Simulation summary

orthorhombic ordered Si$_{0.5}$Sn$_{0.5}$ (space group No. 51), (100) facet, 16.6 Å film, hydrogen-capped | LDA | theoretical band gap: 0.54 eV
monoclinic Bi$_2$Sb$_4$Se$_6$Te$_3$ (space group No. 12), two-dimensional crystal, 1 layer | PBEsol+D3(BJ) | theoretical band gap: 0.84 eV
β-silver(I) telluride | r²SCAN | theoretical band gap: 0.00 eV [observed: band gap 0.06 eV]
FeCoNi (space group P3m1), (11-20) surface, 5.0 Å film | PW91 | theoretical band gap: 0.00 eV